Simulation summary

DFT (r2SCAN) run on interstitial O near the interface of Al2O3 on Al0.25Ga0.75N(0001), 3.8 Å into the amorphous Al2O3 from interface 1, the Ga face, (0001), of Al0.25Ga0.75N against Al2O3, bonded to 2 Al + 1 O at charge 0, bonded to 3 Al at charge -2 (remark: one site in one model; shallow levels aren't counted) finished: equilibrium trap charge state with the Fermi level at Ev of Al₀.₂₅Ga₀.₇₅N = 0.00 e, stable charge state at the CBM of Al₀.₂₅Ga₀.₇₅N = -2 e
hybrid DFT (HSE06) run on Ga dangling bond (backed by three N) after O addition, near the interface of SiO₂ on the polar faces of Al₀.₂₅Ga₀.₇₅N, 0.6 Å from interface 1 on the Al₀.₂₅Ga₀.₇₅N side, metal-face Al₀.₂₅Ga₀.₇₅N(0001) in contact with SiO₂ (remark: one site in one model; shallow levels aren't counted; a lower structure may be missing; the passivant also bonds to other atoms; the passivant doesn't stay bonded at the defect; the defect moves or rebonds away from this site) finished: equilibrium trap charge state with the Fermi level at Ev of Al₀.₂₅Ga₀.₇₅N = 1 e, stable charge state at the CBM of Al₀.₂₅Ga₀.₇₅N = -1 e